Task: estimate the r2SCAN result for Ca3Pt4Cd8 (Fm-3m).
Answer: reflectance (450 nm) 44 %, reflectance (550 nm) 63 %, reflectance (633 nm) 66 % and reflectance (650 nm) 66 %

Task: estimate the r2SCAN result for SrMgPdCu (R3m).
Answer: states at the Fermi level 0.39 per eV per atom

Q: What does r2SCAN give for Na2Ca2OsO6 (C2/m)?
A: The mean electron mass is 41.00 electron masses.

Task: estimate the r2SCAN result for La2FeAuN (P4/mmm).
Answer: states at the Fermi level 0.54 per eV per atom

Q: What does r2SCAN give for TiNbB4 (Immm)?
A: The unscreened plasma energy of free electrons is 6.67 eV, the least unscreened plasma energy over polarisations is 6.47 eV, the lowest plasmon is 23.09 eV, the plasmonic quality −ε1/ε2 at 633 nm is 0.39, the sunlight absorbed by an opaque piece is 37 % and the daylight through a 10 nm film is 31 %.

Task: estimate the r2SCAN+rVV10 result for Cs2Sr3I8 (C2/m).
Answer: mean Bader basin volume (Cs) 40.7 Å³, mean Bader basin volume (Sr) 20.6 Å³ and mean Bader basin volume (I) 59.3 Å³

Q: What does r2SCAN give for BaHf(AsO4)2 (P-3)?
A: The energy above hull is 14 meV/atom, the cohesive energy is 5.47 eV/atom, the density is 5.30 g/cm³ and the formation energy with spin-orbit coupling is -2.399 eV/atom.

Task: estimate the r2SCAN result for La2Pt3Sn5 (Cmc2_1).
Answer: states at the Fermi level per eV per atom of its element (La 5d) 0.27, states at the Fermi level per eV per atom of its element (La 4f) 0.072, states at the Fermi level per eV per atom of its element (Pt 5d) 0.12, states at the Fermi level per eV per atom of its element (Sn 5s) 0.061 and states at the Fermi level per eV per atom of its element (Sn 5p) 0.16

Task: estimate the r2SCAN result for Y5Mg4 (P6_3/mcm).
Answer: nearest neighbours (Y–Mg) 3.16 Å, nearest neighbours (Mg–Mg) 3.36 Å and nearest neighbours (Y–Y) 3.36 Å

Q: What does r2SCAN+U give for Ca2FeSbO6 (P2_1/c)?
A: The elastic constant (C11) is 276 GPa, the elastic constant (C12) is 118 GPa, the elastic constant (C13) is 110 GPa, the elastic constant (C22) is 291 GPa, the elastic constant (C23) is 111 GPa and the elastic constant (C33) is 287 GPa.

Task: estimate the r2SCAN result for CaNbRh2 (P4/mmm).
Answer: mean Bader charge (Ca) 1.29 e, mean Bader charge (Nb) 1.37 e and mean Bader charge (Rh) -1.33 e

Q: What does r2SCAN give for MgZrPd2Zn2 (P-3m1)?
A: The electrons per atom (filled shells, Zr 4d) is 3.3, the band centre from the Fermi level (filled shells, Zr 4d) is -2.16 eV, the electrons per atom (filled shells, Pd 4d) is 9.5, the band centre from the Fermi level (filled shells, Pd 4d) is -3.40 eV, the electrons per atom (filled shells, Zn 3d) is 10 and the band centre from the Fermi level (filled shells, Zn 3d) is -7.35 eV.

Q: What does r2SCAN give for Pt5ZnGe (P4/mmm)?
A: The nearest neighbours (Pt–Ge) is 2.53 Å and the nearest neighbours (Pt–Zn) is 2.76 Å.

Q: What does r2SCAN+rVV10 give for Cs2YNpS4 (P2/m)?
A: The mean electron mass is 0.51 electron masses.

Q: What does r2SCAN give for Y3Mg4 (P6_3/m)?
A: The nearest neighbours (Y–Mg) is 3.27 Å.

Q: What does r2SCAN give for Sc3CrAl3Ge2 (P-62m)?
A: The energy of formation is -0.62 eV per atom.